DFT results

Q: What does r²SCAN give for SnGe4Si [Imm2] (at 1.5 GPa)?
A: The calculated minimum direct energy gap is 0.296 eV.

Task: estimate the SevenNet-0 (machine-learned potential) result for ordered ZnS0.4Se0.6 [R-3m, rhombohedral] (remark: without LO-TO splitting).
Answer: highest-frequency Γ mode without LO–TO splitting 249 cm⁻¹

Task: estimate the HSE06 result for R-niobium(V) oxide ([010], [001] shear strain component = +3.6%).
Answer: calculated electronic band gap 3.71 eV
Experimentally, unstrained Nb2O5 (orthorhombic, Pbam) has a band gap of 3.5 eV.

Q: What does r2SCAN+D3(BJ)-ATM give for MgCs2I2Br2 [I4/mmm, tetragonal]?
A: The electron effective mass m* is 0.40 mₑ.

Task: estimate the HSE06 result for InAuNiPd [P-1, triclinic] (remark: doubtful: the average over energy may be far from the value at the Fermi level itself, and can even change the other way).
Answer: near-Fermi-level density of states (DOS, window half-width ≈ 0.4 eV) 0.214 states/eV per atom

Q: What does SevenNet-0 (machine-learned potential) give for Co5Al2 [R-3m]?
A: The lowest optical-branch frequency at the BZ center (negative for an imaginary mode) is 133.7 cm⁻¹.

Task: estimate the MVS result for GaLiAg2F6 [Fm-3m, cubic] (remark: doubtful).
Answer: hole eff. mass (directional harmonic avg.) 2.901 mₑ

Task: estimate the PBEsol+D3(BJ) result for Ag2Ba2SeTeF2 [P4mm, tetragonal] (+3% isotropic strain within the (100) plane).
Answer: volume 22.5 Å^3/atom

Q: What does PBEsol give for La3RuSb [Pm-3m]?
A: The volume is 30.7 Å^3/atom.

Task: estimate the HSE06 result for RbNa2P [Pmmn] (on the lattice of CsNa2P) (remark: without LO-TO splitting).
Answer: highest-frequency Γ mode without LO–TO splitting 221 cm⁻¹

Q: What does AM05 give for ScLaNa2SeS3 [Pm, monoclinic]?
A: The ΔEf is -1.80 eV/atom.

Q: What does PBEsol give for AlNiPSe [R3m, rhombohedral]?
A: The lowest optical-branch frequency at the BZ center (negative for an imaginary mode) is 69.13 cm⁻¹.

Task: estimate the LDA result for W3Ru2C2N3 [P-6m2, hexagonal].
Answer: net spin moment 0.00 μB/atom

Task: estimate the r²SCAN result for Zr3B4 [Immm, orthorhombic] (cell parameters taken from Ti3B4).
Answer: electron-phonon mass enhancement parameter λ 0.346 and electronic mean free path at T = 300 K 9.977 nm

Q: What does MACE-MPA-0+D3(BJ) (machine-learned potential) give for Sc2OS2 [Cmc2_1, orthorhombic]?
A: The lowest optical-branch frequency at the BZ center (negative for an imaginary mode) is 130.8 cm⁻¹.

Task: estimate the r²SCAN result for B2PSb [R3m, rhombohedral] (+1% axial strain in the [0001] direction).
Answer: lowest optical-branch frequency at the BZ center (negative for an imaginary mode) 86.49 cm⁻¹, mean phonon thermal conductivity κph at a temperature of 300 K 107.7 W/(m·K), 300 K lattice thermal conductivity (LTC) transverse to the c axis 139.9 W/(m·K) and Tr(κL)/3 at 300 K with zero isotopic mass variance 128.4 W/(m·K)